First-principles data

formula, case, theory, remark, shortest bond from adsorbate W to surface W [Å], shortest bond from adsorbate W to surface N [Å], shortest bond from adsorbate F to surface W [Å], largest change in W-F bond length on adsorption [Å]
"WF6 adsorbed on bare tetragonal W2N(001), of the β-Mo2N type", "coverage 0.68 per nm², intact", r2SCAN+rVV10, "partly dissociated, with a bond stretched by over 18%; the surface is metastable, as it has a lower form", 2.61, 2.14, 2.07, 0.364